First-principles data

Compound, Symmetry, Case, Theory, Result
SrMgPt2Sn, "I-4m2, tetragonal", -, r2SCAN+D3(BJ)+SOC, heat of formation -0.84 eV/atom
Zr3O, "R-3c, rhombohedral", "H at the O position (H_O), 1 in 8", r²SCAN, DOS within ~0.4 eV of EF 0.566 states/eV per atom
HfZnGa6, "P4/mmm, tetragonal", "neutral Hf vacancy defect (Vac_Hf), 32-atom cell", r²SCAN, DOS within ~0.4 eV of EF 0.374 states/eV per atom
Y2Pt2In3(1 1 0) surface, "C2/m, monoclinic", 11.9 Å film, PBEsol, workfunction 3.50 eV